Computed values

PBEsol run on Sc3In2Se6, (010) film, about 12 Å thick (on the ordered crystal's own axes), with Al for the outermost In finished: mean density of states in a window of roughly ±0.2 eV centred on EF = 0.371 states/eV per atom
r2SCAN run on Pd₄Te(101) (#114), 7.9 Å film finished: mean density of states in a window of roughly ±0.2 eV centred on EF = 0.722 states/eV per atom
PBEsol run on Ga₄In₃Ge₂ (#189) finished: mean density of states in a window of roughly ±0.2 eV centred on EF = 0.413 states/eV per atom
optB88-vdW run on NbTiCAs(112̄0) (#187), 4.9 Å film finished: mean density of states in a window of roughly ±0.2 eV centred on EF = 0.414 states/eV per atom